Calculated properties

## intermetallic NbIrNiZn (space group I-4m2, no. 119), Al_Ni, 1 in 8
r²SCAN+rVV10 results
density of states N(E) averaged over approximately EF ± 0.4 eV: 0.533 states/eV per atom

## intermetallic W2MoCo3 (space group Pmm2, no. 25)
HSE12s results
remark: doubtful: the cells may be in different spin or electronic states, so their differences needn't come from the stated change
density of states N(E) averaged over approximately EF ± 0.4 eV: 0.644 states/eV per atom

## HfTiNb2Ge2 (space group Fmm2)
DFT (r2SCAN) results
remark: doubtful: the k-mesh, or the interpolation on it, may be too coarse
length of lattice vector a: 5.381 Å
length of lattice vector b: 5.392 Å

## intermetallic Ta2RuFe3 (space group P6_3/mmc, no. 194), neutral Ru_Fe, 36-atom cell
DFT (PBEsol) results
remark: doubtful
density of states N(E) averaged over approximately EF ± 0.4 eV: 1.177 states/eV per atom
spin polarization P close to the Fermi level: -0.30 %
total spin moment per cell: 4.117 μB
largest local spin magnetic moment μ_spin: 1.010 μB

## Br2I4KNbRb (space group C2, no. 5)
DFT (PBEsol) results
density of states N(E) averaged over approximately EF ± 0.4 eV: 0.733 states/eV per atom
mixing enthalpy with respect to C2/m Rb2NbBr2I4 and C2/m K2NbBr2I4: 0.714 meV per atom

## chalcopyrite AgAlS2, Bi_Ag, 1 in 8
hybrid DFT (HSE06) results
substitution energy: 2.45 eV

## AsGaInSb (space group P3m1, no. 156), Pb_In, 1 in 9
hybrid DFT (HSE06) results
calculated E_LUMO − E_HOMO: 0.000 eV

## intermetallic LiSc4AgZn2 (space group C2/m, no. 12)
WC results
calculated band gap: 0.00 eV

## fcc Cu, substitutional vanadium atom, 6.25% V
DFT (PBEsol) results
density of states N(E) averaged over approximately EF ± 0.4 eV: 0.489 states/eV per atom
spin polarization P close to the Fermi level: 19.77 %
total spin moment per cell: 2.515 μB
largest local spin magnetic moment μ_spin: 1.710 μB

## S5SeTaW2 (space group Cm, no. 8)
DFT (LDA) results
density of states N(E) averaged over approximately EF ± 0.4 eV: 0.369 states/eV per atom

## yttrium copper phosphide YCu3P2 (space group P-3m1, no. 164), (11-20) surface plane, 5.9 Å film
DFT (LDA) results
electron work function: 4.59 eV

## iron cobalt antimonide FeCoSb4 (space group P2/m, no. 10)
DFT (PBEsol) results
total magnetic moment per atom: 0.06 μ_B/atom